| Crystal | Symmetry | Theory | Result |
|---|---|---|---|
| monoclinic C₂₂H₁₈Br₄O₄ | C2/m, No. 12 | r2SCAN+rVV10 | b-axis hole mass m_h,b 0.42 mₑ; a-axis hole effective mass 3.5 mₑ |
| triclinic Ba₃Ni₆V₂O₈(AsO₄)₄ | P1, No. 1 | r2SCAN+U | 5p-projected electron count per Ba site in the occupied bands 5.9; occupied Ba 5p band centre relative to the VBM -10.63 eV; 3d-projected electron count per Ni site in the occupied bands 8.2; occupied Ni 3d band centre relative to the VBM -2.33 eV; 3d-projected electron count per V site in the occupied bands 2.9; occupied V 3d band centre relative to the VBM -3.31 eV |
| tetragonal Sr₂Pt₃AgSi₄ | P-4m2, No. 115 | r²SCAN | imaginary part of the interband dielectric function at 3 eV 6.8; imaginary part of the interband dielectric function at 5 eV 6.5 |
| monoclinic U₂VS₆ | P2₁/c, No. 14 | r²SCAN | band center ε_3p − E_F of occupied S states -2.98 eV |